DFT results

formula; space group; case; functional; remark; result
reaction Rh(cod)(Cp)* → Rh(Cp)* + cod* on Rh(111) precovered with 5.7 NH per nm²; -; 1.57 nm² cell, cod: 1,5-cyclooctadiene; RPBE//rev-vdW-DF2; DFT didn't follow the whole path; transition-state energy referenced to the vapor-phase reactant 3.12 eV
AlN in the wurtzite structure with 12.5% Mg and 12.5% Hf cation substitution in the form of all-dopant cation columns along the c direction; -; no external stress, supercell composition Al₃₆Mg₆Hf₆N₄₈; r²SCAN+rVV10; -; "mean Z*⊥(N), perpendicular to c -2.61 e; mean Z*33 of N (3 ∥ c) -2.81 e"
glassy Ga₂O₃; -; "Ga atom (bonded to 4 O; 3.86 Å from the defect) at an O vacancy holding two H (charge +2; as one H on metal and a hydroxyl; the missing O was bonded to 4 Ga; nearest metals Ga at 1.8 Å, Ga at 2.1 Å, Ga at 2.2 Å, Ga at 2.4 Å and Ga at 3.3 Å)"; r²SCAN; "not checked against measurements; a learned potential made the glass; without the cell's charged background, about 0.2 eV higher per unit of positive charge; with the core hole its sign may differ"; "initial-state ΔBE(Ga 1s) vs. the Ga mean in the defect-free film -0.25 eV; initial-state contribution to the Ga 1s binding energy shift, referenced to the same atom with no defect present 0.19 eV"
Hdmpd adsorbed on Ru(10-11); -; Hdmpd: 2,4-dimethyl-1,3-pentadiene; r²SCAN+rVV10//rev-vdW-DF2; the same calculation in rev-vdW-DF2 missed its lab check; "surface binding energy of the adsorbate, Eb (negative if bound) -3.20 eV; formation energy (reference species: CH₄(g), H₂(g)) 4.01 eV"
the gas-phase dissociative electron attachment e⁻ + SiOCl(OH) → SiCl(OH) + O⁻; -; -; CCSD(T)//ωB97X-D3(BJ); not checked against measurements; thermochemical threshold Eth(0 K) 4.15 eV
α-cristobalite-type SiO₂(101) with a surface fluorine concentration of 4.9 × 10¹⁸ atoms m⁻²; -; Al atom (bonded to 2 C and Cl, and to F of the surface) of intact adsorbed AlMe2Cl, adsorption density 0.61 nm⁻²; HSE06 ΔSCF on r²SCAN+rVV10 geometries; not checked against measurements; Al 2p3/2 XPS chemical shift vs. gas-phase Al(CH3)2Cl (its Al bonded to 2 C and Cl) -0.78 eV
gas-phase reaction InMe3 + NH3 → InMe2(NH2) + CH4; -; -; r²SCAN-D4//PBE0-D3(BJ); not checked against measurements; enthalpy of reaction at 298 K -49.5 kJ/mol
asymmetric 21.8° grain boundary (1 -5 3)/(1 -17 5) (Σ21) in L12 Al3Sc; -; -; RPBE; not checked against measurements; EGB 0.93 J m-2
pair of neutral He and Ta atoms in vacuum; -; zero of energy at infinitely separated atoms, lowest electronic state obtained; scalar-relativistic Hartree-Fock; not checked against measurements; "interaction energy ΔE_int at 0.35 Å 663.7 eV; interaction energy ΔE_int at 0.4 Å 469.9 eV; interaction energy ΔE_int at 0.45 Å 339.9 eV; interaction energy ΔE_int at 0.5 Å 250.1 eV"
3C-SiC; -; Pd on the C site; r²SCAN; -; "nearest-neighbour Pd–Si distance, charge state +1 2.24 Å; Δr(Pd) from the lattice site, q = +1 0.38 Å; nearest-neighbour Pd–Si distance, charge state 0 2.25 Å; Δr(Pd) from the lattice site, q = 0 0.46 Å"
clean W(110); -; reaction SiMe3(NHSiMe3) → SiMe3* + NHSiMe3* (SiMe3(NHSiMe3) = hexamethyldisilazane), slab cell with a surface area of 1.13 nm²; RPBE//r²SCAN+rVV10; not checked against measurements; reaction energy from the separated reactants to the adsorbed products 0.00 eV
gas-phase dissociative electron attachment e⁻ + Ta(NtBu)(NEtMe)2 → Ta(NtBu)(NEtMe)⁻ + NEtMe; -; -; ωB97M-V//ωB97X-D3(BJ); not checked against measurements; thermochemical threshold Eth(0 K) 3.23 eV
hydroxylated (-111) face of monoclinic-phase HfO₂ with singly coordinated OH at 2.3 nm⁻² and bridging OH at 2.3 nm⁻²; -; "band of the antisymmetric Hf-O stretch of O bonded to three Hf (mixed with the skeletal bend at Hf bonded to seven O; one mode per cell) at the reacting site after the step O-H* + HfI4 → O-HfI3* + HI, A_cell = 1.3 nm²"; GGA-PBEsol; the product may have lower forms; mean bond distance of the stretching bonds 1.991 Å
zinc blende SiGe; -; interstitial Co, ordered compound, not a random alloy, M_tot(q = +1) = 2 μB, M_tot(q = 0) = 3 μB; r²SCAN; such barriers missed their lab check, and real ones can be far lower; "classical e⁻ capture barrier (CCD curve crossing, q_initial = +1) 0.23 eV; Marcus barrier for conduction-band electron capture by the +1 charge state 0.15 eV"
monoclinic RhZn₁₃; C2/m; r²SCAN geometry, cell setting with c < b < a; r²SCAN + Boltzmann transport with a constant mean free path; "this method missed its lab check; the bands' parts of the mean Hall coefficient nearly cancel, so unequal scattering could change even its sign"; "nH(295 K) from the magnitude of the mean Hall coefficient 6.14 ×10²² cm⁻³; 295 K Hall mobility per nm of MFP 0.655 cm² V⁻¹ s⁻¹"
β-Si₃N₄(0001) with 6.0 NH₂/nm² and 6.0 NH/nm²; -; "band of the bend of NH bonded to two Si (mixed with the Si-N stretch of NH2 bonded to Si; the 3rd highest in wavenumber of 4 such; one mode per cell) at the reacting site after the step N-HfCl3* + NH3 → N-HfCl2(NH2)* + HCl (earlier: HfCl4 binds at N-H and loses Cl as HCl), A_cell = 1.5 nm²"; r²SCAN+rVV10; the product may have lower forms; relative contribution of the named vibration to the band 25 %
the gas-phase dissociative ionization e⁻ + MoO2(OEt) → MoO(OEt) + O⁺ + 2 e⁻; -; -; r²SCAN-D4//ωB97X-D3(BJ); not checked against measurements; thermochemical threshold Eth(0 K) 20.25 eV
Si–N scission of a water-solvated silicon nitride cluster (Si(NH₂)₂F-NHSiH₃) by HF in combination with the H₃O⁺ cation; -; microsolvated by 3 additional H2O, c(preassociated etchant) = 1 mol/L, competing associative path, not the lowest path found; DLPNO-CCSD(T)/CBS//B3LYP-D4 plus ωB97M-V/SMD solvation; "this method missed its lab check; ωB97M-V's Si-N barriers are far below those from measured etch rates"; ΔG‡ at 25 °C (maximum rise in G from the reactants or any prior minimum) 30.2 kJ/mol
bare CoSi2(111), ending in a Si-Co-Si trilayer; -; "O atom (in C5MoO5; bonded to C; one of 5 alike) of reacted Mo(CO)6 (split into C5MoO5 (on Co and Si) and CO (on Co)), coverage 0.91 per nm²"; PBEsol ΔSCF on r²SCAN+rVV10 geometries; "not checked against measurements; other products may be lower; a charge-transfer final state, so the main line may lie higher"; O 1s XPS chemical shift (work function of the adsorbate-free surface added) from O bound to C in gas-phase molybdenum hexacarbonyl -2.04 eV
(Gd, Ta) co-doped TiO₂ in the α-PbO₂ structure (1 Gd and 1 Ta on Ti sites per 8 f.u.); -; fully optimized lattice, most stable atomic arrangement found; GGA-PBEsol; "the same calculation in r2SCAN+rVV10 missed its lab check; the α-PbO2-type cell is partly reconstructed; these methods wrongly put other TiO2 phases below rutile; the α-PbO2-type cell's phonons weren't tested"; ΔE vs. rutile -103.8 meV per formula unit
gas-phase dissociative electron attachment e⁻ + ZnMe2(OMe2) → ZnMe(OMe2) + CH3⁻; -; -; r²SCAN-D4//ωB97X-D3(BJ); not checked against measurements; thermochemical threshold Eth(0 K) 3.10 eV
W-site Sb in amorphous WN; -; averaged over the different sites; r²SCAN; "not checked against measurements; a learned potential made the glass"; E_sub with μ_Sb and μ_W set to the bulk elements 2.97 eV
the reaction AlH2(EtCp)* → AlH2* + (EtCp)* on Al/Ir-terminated IrAl(110); -; -; harmonic transition-state theory on rev-vdW-DF2; "this method missed its lab check on barriers; a bond is so stretched that an adsorbate may be little more than its pieces; the path may rise further; only an estimate, as no saddle converged"; log10 of the reverse rate constant in s⁻¹ at 300 °C, per site at unit coverages 6.5
isolated slab with 2 metal-atom layers built from bulk ferroelectric Pca21 Hf₀.₅Zr₀.₅O₂ in the (111) orientation; -; clean slab, polar axis along c, alternating Hf/Zr layers, in-plane lattice constants optimized, areas and face polarity labels taken from the as-cut slab; r²SCAN on r²SCAN+rVV10 geometries; not checked against measurements; bulk energy of the parent phase with respect to monoclinic P21/c bulk 54.6 meV per cation